Calculated properties

1. AlH(N(CH3)2)2 adsorbed on Al-terminated NiAl(100): detailed balance with unit sticking on rev-vdW-DF2 (remark: this method missed its lab check on binding energies) desorption rate constant at 200 °C, log10(k/s⁻¹) -16.0, desorption rate constant at 300 °C, log10(k/s⁻¹) -9.8, desorption rate constant at 400 °C, log10(k/s⁻¹) -5.4
2. AlHI₂/Ni₂Al₃(101̄1) (Al-terminated): detailed balance with unit sticking on optB88-vdW//rev-vdW-DF2 (remark: the same calculation in rev-vdW-DF2 missed its lab check on binding energies) desorption rate constant at 200 °C, log10(k/s⁻¹) -11.7, desorption rate constant at 300 °C, log10(k/s⁻¹) -6.7, desorption rate constant at 400 °C, log10(k/s⁻¹) -3.3
3. Al(CH₃)Cl₂ on the mixed aluminum/ruthenium-terminated RuAl (110) surface: detailed balance with unit sticking on r2SCAN+rVV10//rev-vdW-DF2 (remark: the same calculation in rev-vdW-DF2 missed its lab check on binding energies; the slab's lower magnetic state isn't used) desorption rate constant at 200 °C, log10(k/s⁻¹) -7.8, desorption rate constant at 300 °C, log10(k/s⁻¹) -3.5, desorption rate constant at 400 °C, log10(k/s⁻¹) -0.5